Simulation summary

SbF5(OH)⁻ (aq), singlet state, octahedral geometry | ωB97M-V/SMD//B3LYP-D4 with no outer waters | smallest WBI between Sb and a bonded F atom: 0.50 | largest Wiberg index of any bond between antimony and fluorine: 0.51 | Wiberg bond index (WBI) between Sb and the hydroxo ligand: 0.68
SbF4(OH)2⁻ (aq), singlet state, octahedral geometry | ωB97M-V/SMD//B3LYP-D4 with no outer waters | smallest WBI between Sb and a bonded F atom: 0.48 | largest Wiberg index of any bond between antimony and fluorine: 0.49 | Wiberg bond index (WBI) between Sb and the hydroxo ligand: 0.65